Calculated properties

* SiO2, primary knock-on oxygen atom, α-quartz structure, bonded to 2 Si, 180-atom cell at 0 K, kicked about 3° off [0001], 68° from pointing at a bonded neighbour, on a line that passes 1.2 Å from the O atom 3.0 Å ahead, one trajectory after a recoil of 14.3 eV: r2SCAN molecular dynamics excess potential energy over the defect-free crystal at t = 2.59 fs 1.14 eV, excess potential energy over the defect-free crystal at t = 4.4 fs 2.42 eV, excess potential energy over the defect-free crystal at t = 6.31 fs 3.65 eV, excess potential energy over the defect-free crystal at t = 8.34 fs 4.93 eV, excess potential energy over the defect-free crystal at t = 12.95 fs 7.80 eV, excess potential energy over the defect-free crystal at t = 18.99 fs 10.04 eV
* monolayer WS2 on monolayer MoS2 at 0° twist with AbA BcB stacking, sites lettered from the bottom, anions in capitals, strained to a common lattice, in an applied vertical field D/ε0, positive upward, atoms held fixed: rev-vdW-DF2 (remark: not checked against measurements) calculated band gap E_g under a -2 V/nm external electric field 1.292 eV, calculated band gap E_g under a -1 V/nm external electric field 1.240 eV, calculated band gap E_g under a -0.4 V/nm external electric field 1.206 eV, calculated band gap E_g under a 0 V/nm external electric field 1.182 eV, calculated band gap E_g under a 0.4 V/nm external electric field 1.158 eV, calculated band gap E_g under a 1 V/nm external electric field 1.120 eV
* amorphous gallium zinc oxide (2:1 Ga:Zn) with one O replaced by N, at an O site originally bonded to Ga at 1.84 Å, Ga at 1.86 Å, Ga at 1.89 Å: hybrid DFT (HSE06) (remark: a learned potential made the glass; not checked against measurements, and a related check on crystals missed; one site in one model) trap level E_t − E_v (+1/-1) 1.54 eV
* an isolated pair of neutral Si and Cs atoms, lowest electronic state found, spin-unrestricted: scalar-relativistic r2SCAN 2M_S at R = 1.2 Å 1, 2M_S at R = 1.3 Å 1, 2M_S at R = 1.4 Å 1, 2M_S at R = 1.5 Å 1, 2M_S at R = 1.6 Å 1, 2M_S at R = 1.8 Å 1
* Si at the coincidence interface of Rh(111) with N-terminated TiN(111), most stable site, one solute atom per 1.00 nm², matched at 16:13 surface cells, rotated by 13.9°, TiN strained by -0.4% and -0.4%: DFT (r2SCAN) (remark: an idealized interface, with no sites tried inside the TiN) distance between the silicon solute and its closest rhodium neighbor 2.58 Å, Bader charge of the Si solute 0.73 e, V_Vor(Si solute) 13.2 Å³
* Rh in Fm-3m, cubic, glide on (001) with slip vector 1/2[110]: RPBE on r2SCAN geometries (remark: not checked against measurements) γ_us (normal relaxation only) 973 mJ/m²
* O vacancy holding one H in amorphous In-Ga oxide (In:Ga = 2:1), mean over sites: hybrid DFT (HSE06) (remark: a learned potential made the glass; not checked against measurements; the RPA puts such levels lower in energy; leaves out sites that trap nothing, so probably too deep for the whole film; some of its traps are shallow in r2SCAN, and may ionise in a larger cell) trap depth E_c − E_t (+1/-1) -1.06 eV, trap depth below E_C of the (+1/-1) level, after any downhill migration hop in each charge state -1.18 eV
* amorphous Si3N4 with 4.3 NH2 and 4.3 NH per nm², reaction C6H4N3* + H2O → benzotriazole + OH* at a full inhibitor layer of benzotriazole (bound by benzotriazole + NH2* → C6H4N3* + NH3; 3.4 per nm²), 1.16 nm² cell, gas at 10 Pa: transition-state theory on HSE06-D3(BJ)//r2SCAN+rVV10 (remark: r2SCAN+rVV10 missed its lab check on layers' densities and losses; its edge-sharing tetrahedra may be unusually reactive; one patch of a glass that a learned potential made; the saddle covers only part of the step; the slab has a lower form; the top comes before the co-reactant splits) activation energy of the reaction from the adsorbed state, from the local Arrhenius slope at 250 °C 1.81 eV, common logarithm of the forward reaction rate coefficient (per second, from the adsorbed state) at 250 °C -6.2, log10(k_−1/s⁻¹) for the reverse step at 250 °C -6.6, log10 γ (γ = reaction probability per collision) at 250 °C -17.6
* bare (110)-oriented tungsten surface, ordered monolayer of the phosphonic acid C4H11O3P (R-PO(OH)2 → RPO3H* + ½ H2, R = butyl): rev-vdW-DF2 (remark: this kind of calculation missed its lab check) grafting density giving the lowest per-molecule energy (of 3.54, 4.04 and 4.72) 4.72 molecules/nm²
* CH3CH2C* on Ru(10-11): optB88-vdW//rev-vdW-DF2 (remark: the same calculation in rev-vdW-DF2 missed its lab check) formation energy (reference species: CH4(g), H2(g)) 1.03 eV
* clean Si(001)-2×1, reaction Te (adatom) + Si (top layer) → Te (top layer) + Si (adatom) (an adatom's exchange into the top layer), 2.36 nm² cell: transition-state theory on rev-vdW-DF2//r2SCAN+rVV10 (remark: not checked against measurements; a structure isn't fully relaxed) decadic logarithm of the kinetic constant for passing over the barrier, k in s⁻¹, at 400 °C 0.0, decadic logarithm of the kinetic constant for passing over the barrier, k in s⁻¹, at 600 °C 3.0, decadic logarithm of the kinetic constant for passing over the barrier, k in s⁻¹, at 800 °C 4.9, decadic logarithm of the kinetic constant for passing over the barrier, k in s⁻¹, at 1000 °C 6.2
* isolated slab with 6 metal-atom layers built from bulk antipolar Pbca HfO2 in the (100) orientation, indexed on a 10.0 × 5.2 × 5.0 Å cell, with 1 NH3 taken up on each face per 26 Å² cell: r2SCAN on r2SCAN+rVV10 geometries (remark: not checked against measurements) surface energy σ (mean of both faces, relative to the crystal and free NH3 at 0 K) 1.14 J m⁻², energy with respect to the bulk monoclinic (P21/c) phase and isolated NH3 at 0 K 356.5 meV per cation, E_rel of the parent crystal (reference: bulk monoclinic P21/c) 44.1 meV per cation, ΔE per adsorbed NH3 with respect to the clean film (negative when adsorption is favored) -1.592 eV
* Pt in Fm-3m, cubic, glide on (111) with slip vector 1/6[11-2], under 2% compressive biaxial strain in the plane: DFT (r2SCAN) (remark: not checked against measurements; the energy rises all the way to the end) γ_us (normal relaxation only) 242 mJ/m², fraction of the full slip at which the generalized stacking fault energy peaks, relaxed only along the normal 1
* gas-phase reaction Cd(OEt)2 → CdH(OEt) + MeCHO: transition-state theory on ωB97M(2)//PBE0-D3(BJ) (remark: not checked against measurements) decadic logarithm of k∞ in s⁻¹ at a temperature of 200 °C -2.5, decadic logarithm of k∞ in s⁻¹ at a temperature of 300 °C 0.2, decadic logarithm of k∞ in s⁻¹ at a temperature of 400 °C 2.2
* Ni(iPr-dad)2/Si2Cl6/H2 thermal ALD process for NiSi on NiSi(111) with mixed Ni/Si termination, doses: 10 Pa for 2 s then 100 Pa for 10 s then 100 Pa for 10 s, with 5 s purges, iPr-dad: 1,4-diisopropyl-1,4-diazabutadiene: a mean-field microkinetic model on rev-vdW-DF2 (worse than guessing on published processes) (remark: this model missed its lab check; growth from the precursor alone may be false; the model has no sink for the precursor's carbon, so any that stays limits growth; self-limited growth, off the film's composition) net per-cycle Ni growth at 400 °C 0.81 atoms/nm², net per-cycle Si growth at 400 °C 0.41 atoms/nm²
* one added water molecule (whole or as two hydroxyls) in amorphous In-Zn oxide (In:Zn = 1:2), at a site beside a void where it rests at charge 0 as two hydroxyls, with O bonded to Zn at 1.95 Å, In at 2.19 Å, Zn at 2.29 Å, and O bonded to Zn at 1.96 Å, Zn at 1.98 Å, Zn at 2.46 Å: hybrid DFT (HSE06) (remark: a learned potential made the glass; not checked against measurements, and a related check on crystals missed; one site in one model) reaction energy for dissociation of the molecule into two hydroxyls -1.12 eV
* SiC in P63mc, interstitial Na at the C core of the basal 30° Shockley partial, 4H polytype, Burgers vector 1/3⟨1-100⟩, line along ⟨11-20⟩, glide plane (0001), core structure: glide set, with its core atoms paired along the line, one defect per 12.3 Å of line: dielectric-dependent r2SCAN hybrid on r2SCAN geometries (remark: the same calculation in r2SCAN missed its lab check in Si) binding energy to the dislocation in charge state +1 (positive = attractive) 3.16 eV
* indium zinc oxide (amorphous, 5 In per 1 Zn), In atom (neighbours O at 2.10, 2.16, 2.18, 2.25 and 2.61 Å; H at 1.91 Å; nearest metal In at 3.11 Å; 1.91 Å from the defect) at an O vacancy holding one H (charge +1; as H on metal; the missing O was bonded to 3 In; nearest metals In at 2.1 Å, In at 2.3 Å, In at 2.5 Å, In at 3.1 Å and In at 3.2 Å): LAK ΔSCF on r2SCAN geometries (remark: not checked against measurements; a learned potential made the glass; without the cell's charged background, about 0.2 eV higher per unit of positive charge) core-electron binding energy shift ΔCEBE of In 3d from the In mean in the defect-free film 0.36 eV
* rutile TiO2/SnO2 (100) superlattice, 2 and 1 cation planes in turn, stress-free: DFT (PBEsol) (remark: not checked against measurements; the rutile cell can't hold a distortion that may lower it) total energy minus that of 0.667 rutile TiO2 and 0.333 rutile SnO2 combined 54.9 meV per formula unit
* Co2(CO)8 adsorbed on bare Cu(111), coverage 1.14 per nm², intact: rev-vdW-DF2 (remark: at best metastable, as a reacted form is lower in r2SCAN+rVV10) shortest bond from adsorbate C to surface Cu 2.00 Å
* F_O in amorphous In-Ga-Zn-O (In:Ga:Zn = 2:1:2), at an O site originally bonded to Zn at 2.01 Å, In at 2.08 Å, In at 2.19 Å, In at 2.24 Å, Fermi level at the conduction band minimum, against ½F2 and ½O2: DD-PBE0 (remark: a learned potential made the glass; not checked against measurements; one site in one model; the ion has left its site, so it's more like an interstitial near a neutral vacancy) formation energy in charge state -1 0.13 eV
* oxidative addition reaction IrCl3 + H2 → IrH2Cl3 in the gas phase: PW6B95-D3(BJ)//ωB97X-D3(BJ) (remark: the same calculation in ωB97M-V missed its lab check on activation energies; a lower saddle may exist; strong spin-orbit coupling is left out) enthalpy of the transition state at 298 K relative to the separated reactants for step 2 of 2 on the triplet pathway -10.5 kJ/mol
* indium zinc oxide (amorphous, 1 In per 1 Zn), H atom (of a hydroxyl; nearest O at 1.031 and 1.49 Å; its O has Zn at 1.96 Å (which has 4 O), Zn at 2.03 Å (5 O), Zn at 2.04 Å (4 O)) at interstitial H (charge -1; as a hydroxyl; nearest metals Zn at 2.5 Å, Zn at 2.6 Å, Zn at 2.7 Å, In at 2.8 Å and Zn at 3.0 Å): LAK on r2SCAN geometries (remark: such values missed their lab check, which had only other elements; a learned potential made the glass; it may ionize in a larger cell; metals trap two of the electrons, and in HSE06 such forms are almost never as stable as charge +1; includes a lasting rearrangement of the glass) ²H QCC (C_Q) 0.127 MHz, asymmetry parameter of the nuclear quadrupole interaction 0.06
* amorphous InGaZnO4 of low density (5.53 g/cm³), Zn atom (bonded to 5 O; to 4 O without the defect; 2.62 Å from the defect) at interstitial H (charge +1; as a hydroxyl; nearest metals Ga at 2.4 Å, Ga at 2.6 Å, Zn at 2.6 Å, Zn at 2.9 Å and Ga at 3.0 Å): LAK on r2SCAN geometries (remark: such values missed their lab check; a learned potential made the glass) QCC C_Q for Zn-67 -27.8 MHz